Calculated properties

Q: What does DFT-LDA give for NiSc2S4 (space group C2/m) (remark: not the ground state; doubtful: it includes the strain energy of another functional's geometry)?
A: The ΔE<sub>f</sub> is -1.47 eV atom⁻¹.

Task: estimate the optB88-vdW result for La<sub>2</sub>SnSe (space group R-3m).
Answer: ΔE<sub>f</sub> -1.39 eV atom⁻¹

Q: What does r²SCAN give for Ga3AlN2Sb2 (space group Cmm2)?
A: The ΔE<sub>f</sub> is -0.06 eV atom⁻¹.

Task: estimate the GGA-PBEsol result for YRu<sub>2</sub>Ga<sub>2</sub>C (space group P4/mmm).
Answer: ΔE<sub>f</sub> -0.44 eV atom⁻¹

Task: estimate the r²SCAN+SOC result for MgTi<sub>2</sub>Ir (space group Fm-3m).
Answer: ΔE<sub>f</sub> -0.41 eV atom⁻¹

Q: What does SCAN+rVV10 give for Hf<sub>3</sub>Nb<sub>3</sub>Pd<sub>2</sub> (space group Immm) (remark: doubtful: it includes the strain energy of another functional's geometry)?
A: The ΔE<sub>f</sub> is -0.25 eV atom⁻¹.

Task: estimate the r²SCAN+SOC result for BaAg<sub>2</sub>PtAu (space group I4mm).
Answer: ΔE<sub>f</sub> -0.39 eV atom⁻¹

Task: estimate the r²SCAN+SOC result for Mg<sub>3</sub>La<sub>3</sub>Sc<sub>3</sub>CdIn<sub>2</sub> (space group Imm2) (remark: doubtful: it includes the strain energy of another functional's geometry).
Answer: ΔE<sub>f</sub> -0.31 eV atom⁻¹

Task: estimate the GGA-PBEsol result for CoNiHg<sub>2</sub> (space group P4/mmm) (remark: not the ground state; doubtful: it relaxed to a cell whose proportions differ from the given one's by over 8%).
Answer: ΔE<sub>f</sub> 0.28 eV atom⁻¹

Q: What does MACE-MPA-0 (machine-learned potential) give for Ca<sub>3</sub>Mg<sub>2</sub>Cu<sub>2</sub>P<sub>4</sub> (space group P-3m1)?
A: The ΔE<sub>f</sub> is -0.91 eV atom⁻¹.

Q: What does PET-OMAD-S (machine-learned potential) give for Ga3Al2BAs6 (space group P3m1)?
A: The ΔE<sub>f</sub> is -0.20 eV atom⁻¹.

Q: What does SCAN+rVV10 give for HgSiTe (space group Pmn2<sub>1</sub>)?
A: The ΔE<sub>f</sub> is 0.21 eV atom⁻¹.

Q: What does MACE-MPA-0 (machine-learned potential) give for Ce3CrN (space group Pm-3m)?
A: The ΔE<sub>f</sub> is -0.35 eV atom⁻¹.

Q: What does GGA-PBEsol give for GaAl<sub>4</sub>As<sub>5</sub> (space group I-4)?
A: The ΔE<sub>f</sub> is -0.41 eV atom⁻¹.

Q: What does SevenNet-l3i5 (machine-learned potential) give for Ca<sub>6</sub>Sn<sub>2</sub>O (space group Fm-3m)?
A: The ΔE<sub>f</sub> is -1.10 eV atom⁻¹.

Q: What does DFT-LDA give for VInAsF<sub>6</sub> (space group P3) (remark: doubtful: it includes the strain energy of another functional's geometry)?
A: The ΔE<sub>f</sub> is -2.11 eV atom⁻¹.

Task: estimate the r²SCAN result for YSAt (space group P2<sub>1</sub>/m).
Answer: ΔE<sub>f</sub> -2.05 eV atom⁻¹

Task: estimate the SevenNet-0 (machine-learned potential) result for Li<sub>2</sub>Cd<sub>2</sub>PSb (space group R3m).
Answer: ΔE<sub>f</sub> -0.40 eV atom⁻¹

Q: What does r²SCAN+SOC give for Sr<sub>2</sub>RuAgN (space group P4/mmm)?
A: The ΔE<sub>f</sub> is -0.42 eV atom⁻¹.

Task: estimate the GGA-PBEsol result for Ba<sub>5</sub>SrTe<sub>2</sub>Se<sub>4</sub> (space group C2/m).
Answer: ΔE<sub>f</sub> -1.96 eV atom⁻¹

Task: estimate the r²SCAN result for In4Al2AsSb5 (space group P3m1).
Answer: ΔE<sub>f</sub> -0.25 eV atom⁻¹

Q: What does OFR2 give for BaCu<sub>2</sub>GeSe<sub>4</sub> (space group I222)?
A: The ΔE<sub>f</sub> is -0.73 eV atom⁻¹.

Q: What does MACE-MPA-0 (machine-learned potential) give for AgAuSrSnCl<sub>6</sub> (space group R3)?
A: The ΔE<sub>f</sub> is -1.23 eV atom⁻¹.

Task: estimate the GGA-PBEsol result for SnSi3O8 (space group Pmmm).
Answer: ΔE<sub>f</sub> -2.36 eV atom⁻¹